According to CCSD(T) with measured sublimation enthalpies, the reaction MoO2(acac)2(g) + 7 CH3OH(g) → Mo(s) + 13/2 CO2(g) + 21/2 CH4(g) (acac: acetylacetonate) has a reaction enthalpy at 298 K of -7.25 eV.

At the CCSD(T) with measured sublimation enthalpies and rev-vdW-DF2's formation energy of the solid level, the deposition reaction Mo(C6H6)2 + 2 SiH2I2 → MoSi2 + C6H6 + 3 C2H2 + 4 HI (solid MoSi2, all other species gaseous) shows a reaction enthalpy at 298 K of 5.20 eV.

At the ωB97M(2) with measured sublimation enthalpies level, the reaction WBr5(g) + 5/2 H2O(g) → W(s) + 5/4 O2(g) + 5 HBr(g) (remark: the same calculation in ωB97M-V missed its lab check) shows a reaction enthalpy at 298 K of 6.82 eV.

At the ωB97M(2) with measured sublimation enthalpies level, the reaction RhCp(CO)2(g) + 29/6 O3(g) → Rh(s) + 7 CO2(g) + 5/2 H2O(g) (remark: the same calculation in ωB97M-V missed its lab check) shows a reaction enthalpy at 298 K of -41.34 eV.

At the ωB97M-V with measured sublimation enthalpies level, the reaction Ir(C2H4)2(acac)(g) + 13/2 H2(g) → Ir(s) + 2 CO(g) + 7 CH4(g) (acac: acetylacetonate) (remark: this method missed its lab check) shows a reaction enthalpy at 298 K of -5.47 eV.

According to ωB97M-V with measured sublimation enthalpies, the reaction Pt(MeCp)(CH3)3(g) + 4 chd(g) → Pt(s) + MeCpH(g) + 4 C6H6(g) + 2 H2(g) + 3 CH4(g) (MeCpH: 1-methylcyclopentadiene, chd: 1,3-cyclohexadiene) (remark: this method missed its lab check) has a reaction enthalpy at 298 K of -4.68 eV.

According to ωB97M-V with measured sublimation enthalpies and rev-vdW-DF2's formation energy of the solid, the reaction TiF4(g) + Si3H8(g) → TiSi2(s) + SiF4(g) + 4 H2(g) (remark: this method missed its lab check) has a reaction enthalpy at 298 K of -2.82 eV.